Calculated properties

Calculations on Sn substituting for Nb (site 1 of 2) in CoNb3S6 (space group P6322) (1 in 12) with PBEsol yield a substitution energy of 4.86 eV.
Calculations on Ta substituting for Zr (11-fold site) in Hf2Zr7 (space group P-62m) (1 in 21) with r2SCAN yield a substitution energy of 0.60 eV.
With r2SCAN, we obtain for a Sn_{P} center (3-fold site) in monoclinic BaP3 (space group C2/m, #12) (1-in-24 replacement) a substitution energy of 1.24 eV.
With PBEsol, we obtain for vanadium on the Ti site in NiAs-type titanium(II) selenide (1-in-18 replacement) a substitution energy of 1.29 eV.
Calculations on a Fe_{Cu} center in orthorhombic CuSbTe (space group Pnma, #62) (1-in-8 replacement) with r2SCAN yield a substitution energy of 0.69 eV.
With r2SCAN-L, we obtain for Zr substituting for V (site 2 of 2) in V4InC2Sb (space group P-6m2) (1 in 16) (remark: doubtful: it includes the strain energy of another functional's geometry) a substitution energy of -0.47 eV.
Calculations on a Bi_{Sn} center (site 1 of 4) in trigonal Sn4CuAu3 (space group P-3m1, #164) (1-in-24 replacement) with SG4 (remark: doubtful: it includes the strain energy of another functional's geometry) yield a substitution energy of 0.43 eV.
With HSE06, we obtain for S substituting for O in Ca4IrO6 (space group R-3c) (1 in 24) (remark: doubtful: it includes the strain energy of another functional's geometry) a substitution energy of 2.54 eV.